Calculated properties

Within GGA-PBEsol, Ce4Rh12Si (space group Im-3m, cubic) is found to have a log10 of the Kondo temperature in K of 4.2, a share of the time for which Ce's 4f shell is empty, in the Kondo model of 50 % and a mean strength of the 4f shell's mixing over the 3 eV below the Fermi level of 373 meV. Within r²SCAN, Ba2CdSb2 (space group Ibam, orthorhombic) is found to have a formation energy of -1.1 eV per atom.